Computed values

## BeBO2F (space group Pna21)
r2SCAN results
net magnetization: 0.00 μB/atom

## CrTeBr (space group #109)
r2SCAN+rVV10 results
ΔEf: -0.73 eV per atom